First-principles data

r2SCAN run on KMgH₂(BH₄) in Cmcm, No. 63 finished: magnetic moment = 0.00 Bohr magnetons per atom
r2SCAN+rVV10 run on VSe5 in Cmcm finished: calculated band-gap energy = 0.00 eV
r2SCAN+D4 run on Li₃Ag₁₄HBr₁₈ in P31m, No. 157 finished: formation enthalpy = -0.58 eV atom⁻¹
r2SCAN run on Mn₂BiTe in P6̄m2, No. 187 finished: formation enthalpy = -0.23 eV atom⁻¹
r2SCAN run on DyCo₂B₂ in I4/mmm, No. 139 finished: formation enthalpy = -0.54 eV atom⁻¹
r2SCAN run on Li₂MgZrO₄ in I4̄m2, No. 119 finished: formation enthalpy = -2.96 eV atom⁻¹
r2SCAN run on Sr₁₆AcBi₇Sc₇PaO₄₈ in P1̄, No. 2 finished: mean sound velocity (Debye average) = 3.68 km s⁻¹, highest acoustic velocity v_max over all propagation directions = 6.05 km s⁻¹, slowest speed of sound in any crystal direction = 3.06 km s⁻¹, polycrystalline acoustic impedance = 38.2 MRayl, minimum lattice thermal conductivity at room temperature (Cahill model) = 1.03 W/(m K)
r2SCAN run on La₁₆YIr₁₅O₄₈ (012) in P1̄, No. 2 (remark: may be polar) finished: E_surf = 1.56 J m-2
r2SCAN+rVV10 run on Mg₃CdSe₄ in P4̄3m, No. 215 finished: B_0 = 51 GPa
r2SCAN run on VBO₄ in I4₁/amd, No. 141, Va_V× defect finished: change in net spin moment caused by a single vacancy = 1 Bohr magnetons
LDA run on Zr₅Mo₂Ge₂C₆ in P6₃/mmc, No. 194 finished: mean atomic volume = 13.1 Å³/atom
r2SCAN run on ZnGe₂S₂Br₂ in Pm, No. 6 finished: magnetic moment = 0.00 Bohr magnetons per atom
r2SCAN run on NaCoNiAl₃Si in P4/nmm, No. 129 finished: maximum local magnetic moment = 1.20 Bohr magnetons, saturation magnetic polarisation J_s = 0.00 T, abs(P(E_F)) = 0.00 %, FM stabilisation energy against the most favourable competing order = -4.1 meV per magnetic atom
r2SCAN run on BiMgTaO₆ in P4̄2₁m, No. 113 finished: density = 7.79 g/cm3, formation energy with respect to competing phases = 41 meV atom⁻¹, energy of cohesion = 5.47 eV atom⁻¹
r2SCAN run on Mg4Ni4RuRh3In4 in P-43m finished: calculated band-gap energy = 0.00 eV
r2SCAN run on Y₅Rh₂Bi in I4/mcm, No. 140 finished: density = 6.89 g/cm3, formation energy with respect to competing phases = 25 meV atom⁻¹, energy of cohesion = 4.99 eV atom⁻¹, N(E_F) = 0.80 per eV per atom